Calculated properties

r2SCAN run on tetragonal Fe4Ga4B (No. 124) (remark: the magnetic order is undecided) finished: magnetic moment = 1.03 μB/atom
r2SCAN+U run on triclinic Ca2MgFe(CO3)4 (No. 2) (remark: the magnetic order is undecided) finished: magnetic moment = 0.20 μB/atom